First-principles data

We ran HSE06 hybrid DFT on Zr3MoHf2Ta2C4N4 in C2/m (remark: doubtful: it includes the strain energy of another functional's geometry) and found that its E_mix (ref. Zr2HfTaC2N2 and Mo2HfTaC2N2, both C2/m) is -31.24 meV per atom.